Calculated properties

When rock-salt zirconium carbide is calculated with LDA (VWN), the DOS near EF (about ±0.2 eV) is 0.154 states/eV per atom and the mean magnitude of the group velocity on the Fermi surface is 5.572 10⁵ m/s. When VNbCN [No. 156] (+3% biaxial (0001) strain at constant perpendicular cell length) is calculated with PBEsol, the DOS near EF (about ±0.2 eV) is 0.595 states/eV per atom, the mean magnitude of the group velocity on the Fermi surface is 3.370 10⁵ m/s, the E_strain is 38.62 meV per atom and the ⟨σ∥⟩ (tension positive) is 20.16 GPa. When Sn4SiGe3 [P3m1] is calculated with LDA, the DOS near EF (about ±0.2 eV) is 0.048 states/eV per atom. We ran r2SCAN on PdPt3Te4 [No. 8] ((010)-plane biaxial strain: +2%) and found that its DOS near EF (about ±0.2 eV) is 0.493 states/eV per atom.